Computed values

Calculations on the reaction HfCl4 → HfCl3* + Cl* at a full inhibitor layer of (dimethylamino)dimethyl(octyl)silane (bound by SiMe2(nOct)(NMe2) → SiC12H28N* + ½ H2; 1.3 per nm²) on bare Cu(111) (1.48 nm² cell) with r2SCAN+rVV10 (remark: the inhibitors move aside, over an unknown barrier) yield a q_Bader of the reacting Cu atom at the transition state of 0.10 e, a q_Bader of the reacting Hf atom at the transition state of 2.17 e and a q_Bader of the reacting Cl atom at the transition state of -0.61 e.